According to transition-state theory on optB88-vdW//r2SCAN+rVV10, the reaction Ru(tmm)(CO)3 → Ru(tmm)(CO)2* + CO* (Ru(tmm)(CO)3 = tricarbonyl(trimethylenemethane)ruthenium) at a full inhibitor layer of 1-octanethiol (bound by OctSH → C8H17S* + ½ H2; 5.6 per nm²), less one molecule per cell, on bare TiN(100) (1.78 nm² cell, gas at 10 Pa) (remark: not checked against measurements; a higher saddle may lie on the way; from a constrained structure, not a true saddle; its electronic state is in doubt; the product can fall back, so it assumes a further step that takes 1 s; the reference layer relaxed to a lower form; with estimated vibrations) has a log10 of the net turnover frequency in s⁻¹ at 150 °C, neglecting competing reactions of -30.5, a log10 of the net turnover frequency in s⁻¹ at 250 °C, neglecting competing reactions of -27.3 and a log10 of the net turnover frequency in s⁻¹ at 350 °C, neglecting competing reactions of -25.1.
At the transition-state theory on rev-vdW-DF2//r2SCAN+rVV10 level, the reaction Ru(chd)(CO)3 → Ru(chd)(CO)2* + CO* (Ru(chd)(CO)3 = tricarbonyl(1,3-cyclohexadiene)ruthenium) at a full inhibitor layer of acetylacetone (enol) (bound by Hacac → C5H7O2* + ½ H2; 2.7 per nm²) on Cu (111), bare (supercell area 1.48 nm², p_gas = 10 Pa) (remark: not checked against measurements; an unconfirmed saddle; the inhibitors move aside, over an unknown barrier; with estimated vibrations) shows a log10 of the net turnover frequency in s⁻¹ at 150 °C, neglecting competing reactions of -12.3, a log10 of the net turnover frequency in s⁻¹ at 250 °C, neglecting competing reactions of -10.3 and a log10 of the net turnover frequency in s⁻¹ at 350 °C, neglecting competing reactions of -9.5.
At the HSE06-D3(BJ)//r2SCAN+rVV10 level, (cyclopentadienyl)trimethoxohafnium adsorbed on a full inhibitor layer of (dimethylamino)trimethylsilane (bound by SiMe3(NMe2) + H* → SiC3H9* + C2H7N; 2.5 per nm²), less one molecule per cell, on a-HfO2 (6.7 OH/nm²) (1.19 nm² supercell) (remark: not checked against measurements; one patch of a glass that a learned potential made) shows a non-dissociative adsorption energy (negative if bound) of -1.68 eV.
According to transition-state theory on optB88-vdW//r2SCAN+rVV10, the reaction Hf(NMe2)4 → C8H23HfN4* + H* (by C-H scission; Hf(NMe2)4 = tetrakis(dimethylamido)hafnium) at a full inhibitor layer of diethyl disulfide (bound by Et2S2 → 2 C2H5S*; 2.5 per nm²), less one molecule per cell, on Ru (0001), bare (supercell area 1.57 nm², p_gas = 10 Pa) (remark: not checked against measurements; an unconfirmed saddle; with estimated vibrations) has an activation energy of the reaction from the adsorbed state, from the local Arrhenius slope at 250 °C of 0.60 eV, a log10(k/s⁻¹) from the adsorbed state at 250 °C of 7.3 and a lg of the reactive collision probability at the surface at 250 °C of -4.4.